Calculated properties

[rev-vdW-DF2] Al(CH3CH(CH2)CH3)(acac) adsorbed on Al-terminated RuAl(100), acac: acetylacetonate (remark: this method missed its lab check): formation energy referenced to solid Al and gas-phase CH4, H2O and H2 = 3.67 eV
[HSE06 ΔSCF on r²SCAN geometries] HfSiO4 [I41/amd], Ge on Hf's site, charge -2, atom: Si with 4 O at 1.60 to 1.64 Å, 3.0 Å from the defect (remark: such values missed their lab check; the frozen core may make Si's shifts 10 to 20% too large): Si 2p core-level shift relative to the perfect crystal = -0.94 eV
[HSE06 on r²SCAN+rVV10 geometries] lanthanum substituted on the hafnium site at the 180° domain wall on (010) in ferroelectric Pca2_1 HfO2, tetragonal mode preserved across the wall, polar layers in registry, charge state -1, defect at (0, 0, 0) in the nonpolar parent cell, one defect per 53 Å² of wall (remark: not checked against measurements; uncorrected for its images' field, which can attract the wall): binding energy between defect and domain wall, Eb > 0 for attraction = 0.216 eV, absolute energy difference between the two domains = 0.002 eV
[rev-vdW-DF2] CH3NH2 on the mixed aluminum/iridium-terminated IrAl (110) surface: minimum adsorbate–surface N–Ir distance = 2.21 Å, d(C–H) in the adsorbate = 1.10 Å, d(C–N) in the adsorbate = 1.48 Å, d(N–H) in the adsorbate = 1.03 Å
[RPBE//r²SCAN+rVV10] bare W(110), reaction SiH4 → SiH3* + H* (dissociative adsorption), 1.13 nm² cell (remark: r2SCAN+rVV10 missed its lab check on barriers): Ea (relative to the adsorbed state) = 0.03 eV, TS energy vs. separated reactants = -2.03 eV, activation energy of the reverse reaction = 0.35 eV
[rev-vdW-DF2] bilayer of MoSSe (S-Mo-Se from the bottom) on WSe2 midway between AbA BcB and AbA CaC stacking, sites labeled bottom to top, uppercase for anions and lowercase for cations, strained to the same lattice parameter (remark: not checked against measurements): dipole potential step (upper vacuum relative to lower vacuum) = 603.3 mV
[ωB97X-D3(BJ)] gaseous Si(NEt2)2, name: bis(diethylamido)silicon: net Hirshfeld charge on the Si atom = 0.15 e, Hirshfeld charge on each diethylamido ligand = -0.07 e
[r²SCAN+rVV10] α-cristobalite SiO2(101) with 4.9 Q³ silanols/nm², C atom (in a molecule with no bond to the surface; bonded to 2 H, N and C; one of 2 alike) of intact adsorbed SiMe3(NEt2), coverage 0.61 × 10¹⁴ cm⁻²: interatomic distance between bonded C and H atoms = 1.09 Å, interatomic distance between bonded C and N atoms = 1.48 Å, C-C bond distance = 1.52 Å, vertical distance above the highest heavy atom of the adsorbate-free surface = 1.7 Å
[HSE06] carbon [Fd-3m, no. 227], interstitial Al (Al_i) diffusion, path: the lowest for long-range travel, charge +1 (remark: the same calculation in r2SCAN missed its lab check): migration volume (positive if pressure raises the barrier) = 1.2 Å³, strain derivative of the migration barrier for biaxial strain in the (001) plane (tensile positive), minimum over orientations = -99 meV/%, dE_m/dε for in-plane biaxial strain, (001) plane (ε > 0 in tension, max. over orientations) = -45 meV/%, minimum strain derivative of the migration barrier over orientations, uniaxial stress along [110] (tensile strain positive) = -370 meV/%, (∂Em/∂ε)_max over orientations, uniaxial stress along [110], tension positive = 272 meV/%
[r2SCAN] β-gallium oxide [C2/m, no. 12], (C_O–Si_Ga) defect complex, most stable configuration of each charge state (remark: the supercell may bias an open shell's anisotropy; not checked against measurements): lowest eigenvalue of the elastic dipole tensor in charge state 0 (positive for lattice expansion) = -4.7 eV, middle principal value of the elastic dipole tensor Pij at q = 0 (positive = expands the crystal) = 0.3 eV, largest eigenvalue of the defect force-dipole tensor at charge 0 (positive when the defect expands the lattice) = 3.6 eV
[HSE06] amorphous multicomponent oxide with In, Ga and Zn cations in a mole ratio of 5:1:3, O vacancy (charge +1; the missing O was bonded to 2 In, 1 Ga and 1 Zn; nearest metals Ga at 1.8 Å, Zn at 2.0 Å, In at 2.5 Å, In at 3.0 Å and Ga at 3.5 Å) (remark: not checked against measurements; a learned potential made the glass): E(q) − [E(q+1) + E(q−1)]/2 (positive means charge state q is never stable) = 0.89 eV
[PBEsol] superlattice built from repeated rutile TiO2/SnO2 (100) bilayers, cation planes per layer: 5/1, stress: 0, space group: P2, axes: ideal rutile (remark: not checked against measurements; the rutile cell can't hold a distortion that may lower it): unit cell parameter a = 4.632 Å, unit cell parameter b = 4.623 Å, c = 2.987 Å, V/f.u. = 31.98 Å³